Calculations on IrSi in P213 with SevenNet-0 (machine-learned potential) (remark: without LO-TO splitting) yield a maximum zone-center phonon frequency (no LO-TO splitting) of 281 cm⁻¹.
With r²SCAN+rVV10, we obtain for Ca2ZrTaO6 in P4/mmm (remark: doubtful: it includes the strain energy of another functional's geometry) an enthalpy of formation of -3.28 eV atom⁻¹.
Calculations on Zr2GaBi in Amm2 with LDA yield a DOS near EF (about ±0.2 eV) of 0.360 states/eV per atom and a Fermi velocity averaged over the Fermi surface of 3.794 10⁵ m/s.
Calculations on a 2D sheet of plumbous chloride (+1% uniaxial strain along a shortest lattice vector, other dimensions held) with HSE06 yield a theoretical energy gap of 4.02 eV.